{"formula": "rhombohedral Gd7Sc8VO16", "sg": "R-3m, #166", "xc": "DFT (r2SCAN)", "bulk modulus [GPa]": 112}
{"formula": "Zr2CoP", "sg": "P21/m", "xc": "DFT (PBEsol)", "bulk modulus [GPa]": 166}
{"formula": "hexagonal Sc2Fe3Si", "sg": "P63/mmc, #194", "xc": "DFT (r2SCAN)", "bulk modulus [GPa]": 126}
{"formula": "monoclinic V2WO8", "sg": "Cm, #8", "xc": "DFT (r2SCAN)", "bulk modulus [GPa]": 95}
{"formula": "tetragonal KInTe2", "sg": "I4/mcm, #140", "xc": "r2SCAN+rVV10", "bulk modulus [GPa]": 22}
{"formula": "ScAsO3", "sg": "Pnma", "xc": "DFT (r2SCAN)", "bulk modulus [GPa]": 137}
{"formula": "rhombohedral Au4BiP10", "sg": "R3m, #160", "xc": "DFT (r2SCAN)", "bulk modulus [GPa]": 89}
{"formula": "triclinic Hg8Bi", "sg": "P-1, #2", "xc": "DFT (LDA)", "bulk modulus [GPa]": 50}